r²SCAN run on TiNb3S6 (space group P6_322), wavelength: 920, thickness: 10 finished: reflectance at 920 nm = 40 %, plasmonic quality −ε1/ε2 at 920 nm = 0.00, lightness L* = 70, redness a* = 2, yellowness b* = 6, chroma C* = 6